4H-SiC, pair made of silicon-site scandium and the carbon self-interstitial, 4H polytype, charge 0, spin 1/2, on the quasi-cubic site of Si, about Cs symmetry, nucleus: Si with 4 C at 1.83 to 1.95 Å, 4.6 Å from the atom with the most spin; PBEsol on HSE06 geometries (remark: the isotropic part lacks core polarization); ²⁹Si isotropic hyperfine coupling constant: -16.7 MHz; ²⁹Si dipolar hyperfine coupling T (A∥ = a_iso + 2T): -1.97 MHz
diamond cubic Si (Fd-3m, No. 227), pair made of gallium at a substitutional site and chromium in an interstitial position, charge 0, spin 5/2, about C3v symmetry, nucleus: Si with 4 Si at 2.32 to 2.35 Å, 4.82 Å from the atom with the most spin, mean of 3 alike; PBEsol on HSE06 geometries (remark: the isotropic part lacks core polarization); ²⁹Si isotropic hyperfine coupling constant: -6.16 MHz; ²⁹Si dipolar hyperfine coupling T (A∥ = a_iso + 2T): -0.59 MHz